First-principles data

## amorphous Ta$_{2}$O$_{5}$ with 4.7 OH/nm², reaction O-H* + Si(nPr)(OMe)3 → O-Si(nPr)(OMe)2* + MeOH (Si(nPr)(OMe)3 = trimethoxy(propyl)silane), 1.27 nm² surface unit cell
rev-vdW-DF2//r2SCAN+rVV10 results
remark: not checked against measurements; one patch of a glass that a learned potential made; other bonds change too; the slab has a lower form
reaction energy (from the separated reactants to the adsorbed products): -1.76 eV
reaction energy (from the separated reactants to the separated products): -1.04 eV
desorption energy of the gaseous product: 0.72 eV

## amorphous In-Ga-Zn oxide (In:Ga:Zn = 3:2:1), In atom (bonded to 5 O; 3.95 Å from the defect) at interstitial H (charge -1; as a hydroxyl; nearest metals Zn at 2.6 Å, Ga at 2.6 Å, In at 2.8 Å, Ga at 2.9 Å and Zn at 3.3 Å)
HSE06 on r2SCAN geometries results
remark: such values missed their lab check, which had only other elements; a learned potential made the glass; metals trap two of the electrons, and in HSE06 such forms are almost never as stable as charge +1; includes a lasting rearrangement of the glass
quadrupole coupling C_Q of ¹¹⁵In: 229 MHz

## additional lithium atom in the amorphous TiO$_{2}$ matrix, charge state +1, E$_{F}$ at midgap, averaged over the lowest-energy site of each cell
r2SCAN+rVV10 on r2SCAN geometries results
remark: not checked against measurements; a learned potential made the glass
solution energy (against bulk Li): -3.86 eV
solution energy (against a free Li atom): -5.48 eV

## SiH$_{3}$Cl/c-TaN(100), clean surface, distorted, molecularly adsorbed at 0.65 per nm²
r2SCAN+rVV10 results
remark: this method missed its lab check; partly dissociated, with a bond stretched by over 18%; distant slab atoms move, so it may depend on the cell's size; the thin slab distorts; the surface is metastable, as it has a lower form; at best metastable, as a reacted form is lower in r2SCAN+rVV10
adsorption energy (negative if bound): -1.54 eV

## amorphous HfO$_{2}$ with 6.7 OH/nm², reaction O-[C5H13O2Si]* + HfCp2Me2 → O-Hf(C5H5)2Me* + [C5H13O2Si]Me* (HfCp2Me2 = bis(cyclopentadienyl)dimethylhafnium) at a full inhibitor layer of trimethoxy(propyl)silane (bound by Si(nPr)(OMe)3 + H* → SiC5H13O2* + CH4O; 2.5 per nm²), less one molecule per cell,, surface cell area 1.19 nm², p = 10 Pa
transition-state theory on HSE06-D3(BJ)//r2SCAN+rVV10 results
remark: not checked against measurements; an unconfirmed saddle; one patch of a glass that a learned potential made; with estimated vibrations
log10 of the rate constant of the reaction from the adsorbed state in s⁻¹ (250 °C): -11.0

## slab model of the orthorhombic Pca21 Hf$_{0.5}$Zr$_{0.5}$O$_{2}$ (111) surface (free-standing, 2 cation layers), polar direction c, Hf/Zr/Hf/Zr plane sequence, each surface loses 4 O per 45 Å² cell and gains 2 F per O lost
r2SCAN+rVV10 results
remark: not checked against measurements; it may have no barrier to the lower form; only metastable
vacuum level at the polarization's positive face minus that at its negative face: -0.43 eV
change in ionisation energy from the bare film (from the bulk band edge, mean of both faces): 2.71 eV

## gaseous ZrCl2(NH2)2, name: diamidodichlorozirconium
r2SCAN-D4//ωB97X-D3(BJ) results
remark: not checked against measurements
vertical ionization energy: 9.45 eV
adiabatic ionization energy: 8.78 eV
adiabatic electron affinity: 0.44 eV
anion vertical detachment energy: 1.00 eV

## XeF$_{2}$ on Mo(110) bearing a (2×1) half layer of O at threefold sites, coverage 0.89 per nm², reacted: split into Xe (unbound) and 2 × F (on Mo), 2 Xe-F bonds opened
vdW-DF2 results
remark: not checked against measurements
reactive adsorption energy from the gas (negative if exothermic): -6.21 eV

## amorphous TiO$_{2}$ with 4.1 OH/nm², reaction [C4H11O3P]* + Ru(tmm)(CO)3 → [C4H11O3P]Ru(tmm)(CO)2* + CO (Ru(tmm)(CO)3 = tricarbonyl(trimethylenemethane)ruthenium) at a full inhibitor layer of butylphosphonic acid (bound by BuPO3H2 + OH* → PC4H10O3* + H2O; 3.4 per nm²), surface cell area 1.46 nm², p = 10 Pa
transition-state theory on ωB97M-V//r2SCAN+rVV10 results
remark: not checked against measurements; one patch of a glass that a learned potential made; the separated products may be too high; with estimated vibrations
Arrhenius activation energy of desorption of the gaseous product (250 °C): 0.21 eV
log10 of the rate constant of desorption of the gaseous product in s⁻¹ (250 °C): 12.3

## Si adatom layer on NiSi(111) terminated by both Ni and Si atoms, 1.16 nm² surface supercell
optB88-vdW//rev-vdW-DF2 results
remark: not checked against measurements; lies above a mixture of thinner and denser layers in rev-vdW-DF2
mean formation energy per adsorbate (3.5 per nm², against SiH4(g) and H2(g)): -0.33 eV
mean formation energy per adsorbate (5.2 per nm², against SiH4(g) and H2(g)): -0.12 eV
mean formation energy per adsorbate (7.8 per nm², against SiH4(g) and H2(g)): -0.04 eV
mean formation energy per adsorbate (10.4 per nm², against SiH4(g) and H2(g)): -0.04 eV

## bare (0001) face of ruthenium, dicarbonyl(cyclopentadienyl)cobalt adsorbed, 1.01 nm² surface unit cell
r2SCAN+rVV10 results
molecular adsorption energy (negative if bound): -3.85 eV

## the reaction CH3NH* → CH2NH* + H* on Si-terminated tetragonal MoSi2(112)
optB88-vdW//rev-vdW-DF2 results
remark: the same calculation in rev-vdW-DF2 missed its lab check
activation barrier from the adsorbed reactant: 1.24 eV

## Si(100)-(2×1), with one H on each dimer atom, etch step (*O)2(*SiH)SiF + HF(g) + H2O(g) → (*O)(*SiH)SiF2 + *OH + H2O(g) (HF breaking the Si-O back bond, with H2O as the proton's relay; O inserted in two of its back bonds), 1.18 nm² cell
r2SCAN+rVV10 results
length of the new Si-F bond in the product: 1.61 Å
length of the new O-H bond in the product: 0.96 Å

## an extra Pd atom in amorphous Ti37Al27C36, relaxed from the largest voids, mean over sites
r2SCAN meta-GGA results
remark: not checked against measurements; a learned potential made the glass
solution energy (against bulk Pd): -0.96 eV

## single W adatom on a MoSe$_{2}$ monolayer
r2SCAN+rVV10 results
remark: the adatom is metastable, as it's lower once it enters or rearranges the surface
distance to the nearest Se atom (at its lowest site): 2.51 Å
height above the clean surface's outermost atom (at its lowest site): 1.57 Å
Bader charge (at its lowest site): 0.54 e
magnitude of its Hirshfeld spin moment (at its lowest site): 3.94 μB

## CoSi$_{2}$(111) (bare, Si-Co-Si termination), O atom (in CO; bonded to C) of reacted W(CO)6 (split into C5O5W (on Co and Si) and CO (on Co)), θ = 0.91 nm⁻²
RPBE ΔSCF on r2SCAN+rVV10 geometries results
remark: its lab check passed, but had no case like this; other products may be lower
core-level O 1s binding energy (from the Fermi level, calibrated to one measured line): 531.90 eV